DFT results

r²SCAN+U run on Cu2Pa4O11 [C2/c], (110) surface finished: specific surface energy = 0.97 J m-2
r²SCAN+rVV10 run on NbVO5 [P4], (110) surface finished: specific surface energy = 1.01 J m-2
r2SCAN meta-GGA run on KSbTe2 [Fd-3m], (100) surface finished: specific surface energy = 0.10 J m-2
r²SCAN+U run on Sr4HgMn2O9 [P321], (10-11) surface finished: specific surface energy = 1.00 J m-2
r2SCAN meta-GGA run on Ba2La2MgTi3O12 [R-3], (10-17) surface finished: specific surface energy = 1.10 J m-2
r2SCAN meta-GGA run on Ge7Se [P2/m], (101) surface finished: specific surface energy = 0.84 J m-2
r²SCAN+rVV10 run on TlNbI3Br2Cl [P1], (111) surface finished: specific surface energy = 0.10 J m-2
DFT (PBEsol) run on NbV3O [P4/mmm], (101) surface finished: specific surface energy = 2.68 J m-2